Simulation summary

monoclinic HfO$_2$($\bar{1}$11) fluorinated to 18.3 F atoms/nm², surface Hf atom (bonded to 4 O and 4 F; 2.4 Å below the adsorbate-free surface's top heavy atom; one of 3 alike) beside intact adsorbed Ta(NMe2)5, θ = 0.76 nm⁻²; r2SCAN ΔSCF on r2SCAN+rVV10 geometries (remark: its lab check passed, but had no case like this; the surface is metastable, as it has a lower form; its calibration, in a metal, may not carry over; a bond of the surface opens; less sure, as electrons probably drifted into a level that the hole pulls down; less sure for a transition metal in a compound); Hf 4f7/2 binding energy (referenced to the vacuum level of the adsorbate-free surface, calibrated to one measured line) 24.53 eV